Calculated properties

Compound, Symmetry, System, Theory, Remark, Result
Ti2CN, I4_1/amd, "interstitial F diffusion, F on the N site with that atom kicked out in the ground state, along the fastest diffusion direction, [001]", RPBE + harmonic transition-state theory on rescaled r²SCAN geometries and vibrations, "not checked against measurements; the lowest interstitial has a host atom off its site, which may take a high barrier to reach; in the undisturbed crystal it would dissolve less, bind to vacancies much more strongly and perhaps move faster; most of the impurity would be trapped at vacancies, so a measured diffusivity would be lower; reaching this path from the most stable site may cost more", log10 of the diffusivity in m²/s (100 °C) -39.0; log10 of the diffusivity in m²/s (400 °C) -24.9; log10 of the diffusivity in m²/s (800 °C) -18.3; activation energy of diffusion (Arrhenius slope at 400 °C) 2.35 eV; log10 of the diffusion prefactor D0 in m²/s (400 °C) -7.3
non-crystalline ZrO2, -, "reaction Zr-O + H2S → Zr-SH + H-O of one molecule with one Zr-O bond, one bond chosen as representative, 2.18 Å long, coordination 7 O at the attacked Zr and 3 Zr at the leaving O, angles to the bond at that O 102° and 103°", transition-state theory on r²SCAN+rVV10, not checked against measurements; a learned potential made the glass; other bonds change too; the search is unsure in glasses with a metal; the attacked bond doesn't fully break; a higher saddle may lie on the way; no tunnelling or back reaction, "log10 of the rate constant in s⁻¹ (once the molecule is beside the bond, 400 °C) 9.6; log10 of the rate per bond in s⁻¹ (in equilibrium with the gas at 1 bar, 400 °C) -26.8; log10 of the rate constant in s⁻¹ (once the molecule is beside the bond, 900 °C) 11.1; log10 of the rate per bond in s⁻¹ (in equilibrium with the gas at 1 bar, 900 °C) -13.6"
"thermal ALD of NiAl on Al-terminated NiAl(100) using NiCl2, Al(CH3)3 and H2 in sequence", -, "doses: 10 Pa for 2 s then 100 Pa for 10 s then 100 Pa for 10 s, with 5 s purges", a mean-field microkinetic model on r²SCAN+rVV10//rev-vdW-DF2 (worse than guessing on published processes), "this model missed its lab check; growth may be false or begin too cold, as the functionals may put it too far downhill; growth from the precursor alone may be false; saturation is unsure, as dense layers rebuild the surface; self-limited growth, off the film's composition, with solid C favoured; the amount may depend on the film's assumed reach", net Al growth per cycle (300 °C) 19 atoms/nm²; net Ni growth per cycle (300 °C) 13 atoms/nm²
amorphous indium zinc oxide with an atomic In:Zn ratio of 2:1, -, "O atom (bonded to 2 In and 2 Zn at 1.91 to 2.18 Å), pristine, quenched model 4", DFT (r2SCAN), such values missed their lab check; a learned potential made the glass, quadrupole coupling C_Q of ¹⁷O 1.76 MHz; field-gradient asymmetry η 0.78
fivefold site of GaF3(01-12), -, "ligand transfer F* + SiCl4 → Cl* + SiFCl3, which hands Cl to a top Ga atom (originally bonded to 5 F), periodic surface cell, 2.01 nm² in area", HSE06-D3(BJ)//r²SCAN+rVV10, r2SCAN+rVV10 missed its lab check on barriers; a more strongly bound state lies off this path, "overall barrier (largest rise from any state to a later one, desorption included) 0.39 eV"
reaction ZrHCp2Cl* → ZrCp2Cl* + H* on Al-terminated D023-ZrAl3(110), -, -, harmonic transition-state theory on rev-vdW-DF2, this method missed its lab check on barriers; an earlier saddle may be higher, "log10 of the forward rate constant in s⁻¹ (200 °C) 5.7; log10 of the forward rate constant in s⁻¹ (300 °C) 6.8; log10 of the forward rate constant in s⁻¹ (400 °C) 7.7; log10 of the backward rate constant in s⁻¹ (300 °C, per site at unit coverages) 8.0"
bixbyite In2O3, Ia-3, "Ga on In's site next to a vacancy of O, in its lowest form at each charge", DD-r²SCAN, not checked against measurements, "lowest principal value of the elastic dipole (positive if it expands the crystal) (charge +2, Fermi level at the valence band top) -8.4 eV; middle principal value of the elastic dipole (positive if it expands the crystal) (charge +2, Fermi level at the valence band top) -5.0 eV; highest principal value of the elastic dipole (positive if it expands the crystal) (charge +2, Fermi level at the valence band top) -3.8 eV"
the gas-phase dissociation PtCpMe3 → PtMe3 + Cp, -, -, ωB97M-V//ωB97X-D3(BJ), not checked against measurements, bond dissociation energy at 0 K 3.25 eV
amorphous In-Ga-Zn oxide (In:Ga:Zn = 1:1:2), -, "O atom (bonded to 2 In and 1 Ga; 2.85 Å from the defect) at an O vacancy with one H 3.4 Å away (charge -1; as H on metal; the missing O was bonded to 1 Ga and 3 Zn; the metals nearest to the vacant site are Zn at 1.5 Å, Ga at 1.6 Å, Zn at 2.8 Å, Zn at 3.3 Å and Zn at 3.4 Å)", DFT (r2SCAN), "not checked against measurements; a learned potential made the glass; metals trap two of the electrons, and in HSE06 such forms are almost never as stable as charge +1; without the cell's charged background, about 0.2 eV higher per unit of positive charge; with the core hole its sign may differ", initial-state O 1s binding-energy shift (relative to its element's mean in the defect-free film) -0.20 eV; initial-state O 1s binding-energy shift (relative to the same atom without the defect) -0.05 eV
interstitial hydrogen in amorphous indium tin oxide (In:Sn = 5:1), -, "mean of 10 sites, each with 2 In nearest neighbours", hybrid DFT (HSE06), a learned potential made the glass; not checked against measurements; in r2SCAN it would probably ionise first at most sites; a larger cell would probably lower r2SCAN's barrier at some sites, "lowest single-hop barrier (charge -1, H moves among the metals) 0.78 eV"
the reaction AlH(N(CH3)2)2* → Al(N(CH3)2)2* + H* on Al-terminated Ni2Al3(10-11), -, -, optB88-vdW//rev-vdW-DF2, the same calculation in rev-vdW-DF2 missed its lab check, activation barrier from the adsorbed reactant 1.14 eV; energy of the transition state relative to the gas-phase reactant -2.17 eV
the reaction CH3C(N)NCH2O* → CH3C(N)NCH2* + O* on Cu(111), -, -, rev-vdW-DF2, -, C-O distance in the transition state (breaking bond) 2.02 Å; magnitude of the transition state's imaginary frequency (rigid slab) 334 cm-1; net Bader charge on the adsorbate in the transition state -1.49 e; zero-point correction to the forward barrier -0.06 eV
"bare θ-TaN(0001), ending in Ta", -, "ordered monolayer of the amine C8H19N (R-NH2 → RNH2*, R = octyl)", BEEF-vdW on rev-vdW-DF2 geometries, "not checked against measurements; the uncoated surface has a lower, rebuilt form; a small difference, which magnifies errors", "reaction energy per added molecule (on going from 3.84 to 4.48 per nm², negative if favourable) -1.6 eV; reaction energy per added molecule (on going from 4.48 to 5.38 per nm², negative if favourable) 0.4 eV"
"bare Nb(110) following oxygen adsorption, 6.5 × 10¹⁴ cm⁻² O added", -, "periodic surface cell, 0.92 nm² in area", r²SCAN+rVV10, this method missed its lab check on level shifts, work function 4.16 eV; change in work function from the unmodified surface -0.54 eV
CdMg3Te4, P-43m, "P_{Cd}, ordered phase of the alloy, optimal growth conditions for incorporation, chemical potentials of -0.01 eV (P) and -0.94 eV (Cd) relative to their elemental references", r²SCAN+rVV10 with HSE06 band edges, the defect may not keep this charge in a larger cell; an unsure finite-size correction; not checked against measurements, formation energy with Fermi level at valence band top (charge +3) 0.93 eV
purple plague, Fm-3m, "Ar bound to the Au vacancy, Ar adjacent to 8 Al, incl. Au vacancy formation, μ_Ar from Ar(g), μ_Au from pure Au", RPBE on rescaled r²SCAN geometries, not checked against measurements, solution energy (without zero-point energy) 6.95 eV; solution energy (with zero-point energy from r2SCAN) 6.98 eV